According to PET-MAD-S 1.6 (machine-learned potential), Ti$_2$NbAl$_9$ in C2/m (+3% biaxial strain parallel to (001)) has an E(ε) − E(0) of 18.50 meV/atom and a mean biaxial stress (tension positive) of 6.045 GPa. According to PET-OMat-S (machine-learned potential), LiCu$_3$ZrTe$_4$ in P-43m (applied [001]–[110] shear of +2.4%) has an E(ε) − E(0) of 0.535 meV/atom and a shearing stress (τ) of 0.281 GPa.